We ran r²SCAN on a boron–oxygen defect pair (BAl–ON) in wurtzite AlN (charge -1, atom: Al with 1 O at 1.83 Å and 3 N at 1.87 to 1.88 Å, 1.8 Å from the defect) and found that its Bader charge of Al (ground state) is 2.42 e and its change in the Bader charge of Al (from the perfect crystal) is 0.02 e. We ran PBEsol on rescaled r²SCAN geometries on a pair of substitutional tantalum (replacing copper) and interstitial hydrogen atoms in cubic Cu in Fm-3m (supercell, N_sites = 108) (remark: not checked against measurements) and found that its binding energy (of the most stable configuration found, positive if they attract) is 0.030 eV. We ran harmonic transition-state theory on RPBE//rev-vdW-DF2 on the formation of RhCl2* and SiCl4* from RhCl3* and SiCl3* on the Si-terminated (011) facet of MnP-type RhSi (b < a < c setting) (remark: further bonds break past the saddle) and found that its log10 of the forward rate constant in s⁻¹ (200 °C, per site at unit coverages) is 0.4, its log10 of the forward rate constant in s⁻¹ (300 °C, per site at unit coverages) is 2.6, its log10 of the forward rate constant in s⁻¹ (400 °C, per site at unit coverages) is 4.1 and its log10 of the backward rate constant in s⁻¹ (300 °C, per site at unit coverages) is 3.2. We ran ωB97M-V/SMD//B3LYP-D4 with no outer waters on the aqueous conversion of [SiO2F2]²⁻ (tetrahedral, singlet) to [SiOF2(OH)2]²⁻ (trigonal bipyramidal, singlet) (any H2O consumed or released counted as liquid water) (remark: not checked against measurements) and found that its standard Gibbs energy change at 25 °C is 12.0 kJ/mol. We ran r²SCAN on a Ga atom (bonded to 4 O; 2.94 Å from the defect) at interstitial H (charge -1; as a hydroxyl; nearest metals Zn at 2.3 Å, Ga at 2.5 Å, Zn at 2.8 Å, Ga at 2.9 Å and Ga at 3.2 Å) in amorphous InGaZnO4 (remark: not checked against measurements; a learned potential made the glass; it may ionize in a larger cell; metals trap two of the electrons, and in HSE06 such forms are almost never as stable as charge +1; includes a lasting rearrangement of the glass; without the cell's charged background, about 0.2 eV higher per unit of positive charge; with the core hole its sign may differ) and found that its initial-state Ga 1s binding-energy shift (relative to its element's mean in the defect-free film) is 0.05 eV and its initial-state Ga 1s binding-energy shift (relative to the same atom without the defect) is 0.01 eV. We ran r²SCAN on O vacancy in amorphous In–Ga–O with a cation ratio In:Ga of 1:5 (Δμ = 0 relative to ½O2, EF = CBM, sample 4 with 180 atoms) (remark: a learned potential made the glass; not checked against measurements; corrected for the glass's own relaxation) and found that its lowest formation energy plus long-range migration barrier (charge +2) is 3.94 eV. When TiCl4 adsorbed on a full inhibitor layer of bis(dimethylamino)dimethylsilane (bound by SiMe2(NMe2)2 → SiC4H12N* + C2H6N*; 1.1 per nm²) on clean TiN(100) (lateral cell area: 1.78 nm²) is calculated with optB88-vdW//r²SCAN+rVV10 (remark: not checked against measurements), the molecular adsorption energy (negative if bound) is -2.69 eV. We ran CCSD(T)//PBE0-D3(BJ) on the gas-phase reaction Li(OtBu) → Li(OH) + Me2C=CH2 (remark: not checked against measurements) and found that its activation enthalpy at 298 K (one step) is 245.6 kJ/mol. We ran rev-vdW-DF2 on TiI4* on Al-terminated Al3Ti(110) and found that its shortest bond from adsorbate Ti to surface Ti is 2.85 Å, its shortest bond from adsorbate Ti to surface Al is 3.04 Å, its shortest bond from adsorbate I to surface Al is 2.73 Å and its Ti-I bond length within the adsorbate is 2.87 Å. When the gas-phase ion-pair formation e⁻ + GaMe3(PH3) → GaMe2(PH3)⁺ + CH3⁻ + e⁻ is calculated with ωB97M-V//ωB97X-D3(BJ) (remark: not checked against measurements), the thermochemical threshold energy at 0 K is 8.39 eV. We ran r²SCAN on a lanthanum–hydrogen defect pair (La_Al–H_i) in alpha-Al2O3 (charge state -1) (remark: such values missed their lab check) and found that its initial-state O 1s binding-energy shift from the perfect crystal (one atom 3.3 Å from the defect's centre, the lower in value of 2 sorts there) is -0.68 eV, its initial-state O 1s binding-energy shift from the perfect crystal (one atom 3.3 Å from the defect's centre, the higher in value of 2 sorts there) is -0.30 eV, its initial-state O 1s binding-energy shift from the perfect crystal (one atom 3.4 Å from the defect's centre) is -0.37 eV, its initial-state O 1s binding-energy shift from the perfect crystal (one atom 3.7 Å from the defect's centre, the lower in value of 2 sorts there) is -0.89 eV, its initial-state O 1s binding-energy shift from the perfect crystal (one atom 3.7 Å from the defect's centre, the higher in value of 2 sorts there) is -0.78 eV and its initial-state O 1s binding-energy shift from the perfect crystal (one atom 4.2 Å from the defect's centre) is -0.71 eV. When the reaction Cu(dmap)2* + H* → Cu(dmap)* + Hdmap* on Al-terminated θ-CuAl2(001) (Hdmap: 1-dimethylamino-2-propanol, dmap: 1-dimethylamino-2-propoxide) is calculated with RPBE//rev-vdW-DF2 (remark: an earlier saddle may be higher), the activation barrier from the separately adsorbed reactants is 1.50 eV. We ran BEEF-vdW on rescaled rev-vdW-DF2 geometries on diffusion of subsurface H toward the Si-terminated IrSi(011) surface (axes b < a < c, 1.3 H atoms/nm², from its most stable site up to 2.15 Å deep to that on the surface) (remark: not checked against measurements) and found that its overall barrier (without zero-point energy) is 0.23 eV. We ran rev-vdW-DF2 on the dissociation of adsorbed SiH3SiHSiH3 into adsorbed SiH3SiH and SiH3 on the Si-terminated CoSi2(111) surface (remark: not checked against measurements; a bond is so stretched that an adsorbate may be little more than its pieces) and found that its reaction energy (each species adsorbed separately) is -0.28 eV. When HfCp2Cl2 adsorbed on bare monoclinic WO3(001) (not dissociated, surface concentration 0.92E14 cm-2) is calculated with rev-vdW-DF2//r²SCAN+rVV10 (remark: not checked against measurements; at best metastable, as a reacted form is lower in r2SCAN+rVV10), the adsorption energy (negative if bound) is -0.91 eV. When B on C's site next to B on C's site in 4H-SiC in P63mc (in its lowest form at each charge) is calculated with HSE (remark: not checked against measurements), the relaxation volume (charge -1, Fermi level at the valence band top) is 9.7 Å³, the relaxation volume (charge -1, Fermi level at the conduction band bottom) is 9.3 Å³, the slope of the formation energy with tensile biaxial strain in the (001) plane (charge -1, Fermi level at the valence band top) is -170 meV/%, the slope of the formation energy with tensile strain under uniaxial stress along [100] (charge -1, Fermi level at the valence band top, minimum over orientations) is -107 meV/% and the slope of the formation energy with tensile strain under uniaxial stress along [100] (charge -1, Fermi level at the valence band top, maximum over orientations) is 12 meV/%.